First-principles data

formula & symmetry & method & remark & enthalpy of mixing ΔH$_{mix}$ from the I4/mmm end members FrTl$_2$Cl$_3$ and FrIn$_2$Cl$_3$ [meV/atom] \\
\hline
Cl$_3$FrInTl & Cmmm & optB88-vdW & doubtful: it includes the strain energy of another functional's geometry & -0.192 \\
Cl$_6$Fr$_2$In$_3$Tl & Amm2 & DFT (PBEsol) & doubtful: the cell and its end members may not have kept one structure & -7.011 \\